r2SCAN predicts that an O atom (bonded to 2 In and 1 Ga; 3.37 Å from the defect) at interstitial H (charge -1; as a hydroxyl; nearest metals In at 2.4 Å, In at 2.5 Å, Ga at 2.6 Å, Zn at 2.7 Å and Zn at 2.8 Å) in a-In–Ga–Zn–O with cation ratio In:Ga:Zn = 3:1:2 (remark: not checked against measurements; a learned potential made the glass; metals trap two of the electrons, and in HSE06 such forms are almost never as stable as charge +1; without the cell's charged background, about 0.2 eV higher per unit of positive charge; with the core hole its sign may differ) has an initial-state O 1s binding-energy shift (relative to its element's mean in the defect-free film) of 0.15 eV and an initial-state O 1s binding-energy shift (relative to the same atom without the defect) of -0.31 eV.